Ba₄Co₂Ag₂CN (I4/mmm)
functional: HISS
remark: doubtful: the cell and its end members may not have kept one structure
alloy formation enthalpy from the P4/mmm parent compounds Ba₂CoAgN and Ba₂CoAgC: -25.61 meV atom⁻¹